Computed values

Task: estimate the r²SCAN-L result for MgPtNiIn in F-43m.
Answer: formation energy -0.44 eV per atom

Task: estimate the MS2 result for trigonal Bi₄As₂S₃ in P3̄m1, No. 164.
Answer: calculated smallest direct gap 0.758 eV

Q: What does r²SCAN+rVV10 give for trigonal ordered Hf₀.₈Ti₀.₂S₀.₈Se₁.₂ in P3m1, No. 156?
A: The formation energy is -1.63 eV per atom.

Q: What does HSE06 give for Ta4ReWMnCr in Pmm2?
A: The volume is 15.5 Å³ per atom.

Task: estimate the PBE0 result for tetragonal Ca₂PH in P4/nmm, No. 129.
Answer: calculated smallest direct gap 2.995 eV

Q: What does HSE06 give for KFeO6Cl in P312 (at 5 GPa)?
A: The net magnetic moment is 0.22 μB per atom.

Q: What does rev-vdW-DF2 give for tetragonal Cs₂SnClBr₅ in I4mm, No. 107?
A: The volume is 34.5 Å³ per atom.

Task: estimate the vdW-DF3-opt1 result for monoclinic Ba₂SbTaO₆ in C2/m, No. 12.
Answer: calculated band gap 1.75 eV

Task: estimate the DD-r²SCANH result for tetragonal ordered Mg₀.₅Zn₀.₅S in P4̄m2, No. 115 (+1.5% biaxial strain in the (001) plane, other dimensions held).
Answer: calculated band gap 4.38 eV

Task: estimate the HSE06+D3(BJ) result for C4H7I2NS2 in Cc (at 5 GPa) (remark: doubtful).
Answer: mean electron effective mass 3.06 electron masses

Task: estimate the r2SCAN result for trigonal Co₂Cu₃In₅ in P3m1, No. 156 (at 8 GPa).
Answer: net magnetic moment 0.26 μB per atom

Task: estimate the r2SCAN result for tetragonal Fe₃Ir₄ in I4/mmm, No. 139.
Answer: density of states within about 0.2 eV of the Fermi level 0.868 states/eV per atom, spin polarisation near the Fermi level -6.09 % and largest spin moment on one atom 2.883 μB

Q: What does HSE06 give for monoclinic ordered Mo₀.₂₅W₀.₇₅Rh₂ in Pm, No. 6 (remark: doubtful: it includes the strain energy of another functional's geometry)?
A: The energy relative to the Cm order is -0.075 meV/atom.

Task: estimate the PBEsol result for trigonal ordered Mg₀.₁₂₅Cd₀.₅Zn₀.₃₇₅S in P3m1, No. 156 (-0.8% uniaxial strain along [0001]).
Answer: volume 22.3 Å³ per atom

Task: estimate the TASK result for orthorhombic Mg₃Pt₃Zn₂ in Immm, No. 71.
Answer: density of states within about 0.2 eV of the Fermi level 0.219 states/eV per atom

Task: estimate the AM05 result for orthorhombic Ba₂BiTaO₆ in Pmm2, No. 25.
Answer: volume 17.7 Å³ per atom